Calculated properties

Crystal & System & Method & Electron band mass [m₀] \\
\hline
ordered AlSe$_{0.5}$S$_{0.5}$ & 2D sheet, +2% biaxial strain in its plane & PBE & 0.49 \\